Simulation summary

| Compound | Space group | Method | Formation energy from the elements [eV atom⁻¹] |
|---|---|---|---|
| hexagonal Ti₄In₃ | P6/mmm | PET-MAD-S 1.6 (machine-learned potential) | -0.09 |